Computed values

Calculations on D022-ordered CrNi₃ with r2SCAN yield a formation energy per atom of 0.02 eV/atom. With r²SCAN+rVV10, we obtain for SrRhPdBi₂ [#11] a formation energy per atom of -0.56 eV/atom. Calculations on PdC₁₀N₂H₁₀Cl₄ [#12] with r²SCAN+rVV10 yield a formation energy per atom of -0.24 eV/atom. Calculations on Tc₂Al [#139] with r2SCAN yield a formation energy per atom of -0.46 eV/atom. With r2SCAN, we obtain for iron monoaluminide [#166] a formation energy per atom of -0.23 eV/atom. In experiments on FeAl (B2, Pm-3m), the formation enthalpy is -50 kJ/mol, or -0.26 eV/atom. Calculations on CsSrDyCl6 [P312] with r²SCAN+rVV10 yield a formation energy per atom of -2.69 eV/atom. With r²SCAN+rVV10, we obtain for C₂₂H₁₂Br₂N₂O₂ [#7] a formation energy per atom of 0.06 eV/atom. Calculations on SrAg2PuCl8 [P-1] with r²SCAN+U yield a formation energy per atom of -1.73 eV/atom. Calculations on KTl₂Ni₂F₇ [#139] with r²SCAN+U yield a formation energy per atom of -2.34 eV/atom. With r²SCAN+U, we obtain for Mg2TaMoO6 [R3] a formation energy per atom of -2.85 eV/atom. Calculations on UMoB₄ [#55] with r2SCAN yield a formation energy per atom of -0.58 eV/atom. With r2SCAN, we obtain for SrPt2SnGe [P4/nmm] a formation energy per atom of -0.85 eV/atom. Calculations on ZrNiCu [#63] with r2SCAN yield a formation energy per atom of -0.35 eV/atom. Calculations on C₁₉H₁₅BrO₃ [#2] with r²SCAN+rVV10 yield a formation energy per atom of -0.12 eV/atom. With r²SCAN+rVV10, we obtain for scandium sesquitelluride [#163] a formation energy per atom of -1.44 eV/atom. With r2SCAN, we obtain for Mg₃MnPd₄ [#123] a formation energy per atom of -0.66 eV/atom. With r²SCAN+rVV10, we obtain for NaPbYCl₆ [#163] a formation energy per atom of -2.14 eV/atom. Calculations on langbeinite-type K₂Zn₂Be₃F₁₂ with r2SCAN yield a formation energy per atom of -3.15 eV/atom. With r2SCAN, we obtain for AgNb₆Se₈ [#147] a formation energy per atom of -0.88 eV/atom. With r²SCAN+rVV10, we obtain for C12H8Cl2FeN4 [P21/c] a formation energy per atom of -0.05 eV/atom. With r2SCAN, we obtain for Nd₂CuGe₂O₈ [#8] a formation energy per atom of -2.47 eV/atom. With r2SCAN, we obtain for Ca₂Au₃InGa₄ [#115] a formation energy per atom of -0.57 eV/atom. Calculations on Rb₃Bi₅Cu₂S₁₀ [#58] with r²SCAN+rVV10 yield a formation energy per atom of -0.71 eV/atom. Calculations on MnGa₂F₆ [#15] with r²SCAN+U yield a formation energy per atom of -2.68 eV/atom.